Computed values

| crystal | space group | case | functional | result |
|---|---|---|---|---|
| Rh4NiZnIn2 | P4/mmm | Ag substituting for Zn, 1 in 4 | PBEsol+DMFT | largest lasting magnetic moment of any d shell in the paramagnetic regime 0.762 Bohr magnetons; largest unscreened (instantaneous) d-shell local moment 1.161 Bohr magnetons |
| RbSr$_2$TaO$_5$(010) surface | Immm | 12.5 Å thick film | r2SCAN | surface energy 1.1 J m⁻² |
| TbTlSe$_2$(11$\bar{2}$0) surface | R$\bar{3}$m | 4.1 Å thick film | PBEsol | surface energy 0.5 J m⁻² |
| Ca6Mg5Al | Immm | (001) surface, 8.2 Å film | HSE06 | theoretical E$_g$ 0.0 eV |